Within r2SCAN on r2SCAN+rVV10 geometries, a C atom (in C11H19O2; bonded to H and 2 C) of reacted 2,2,6,6-tetramethyl-3,5-heptanedione (enol) (split into C11H19O2 (on Hf) and H (on O)) on hydroxylated monoclinic HfO2(-111) surface (2.3 terminal OH/nm², 2.3 bridging OH/nm²) (coverage 0.57 per nm²) (remark: other products may be lower) is found to have a Bader charge of C (ground state) of 0.01 e, a Bader charge of C (with the core hole, counting its charge) of -1.27 e and an adsorbate's gain of Bader electrons with the core hole (which overstates the charge transfer) of 0.14.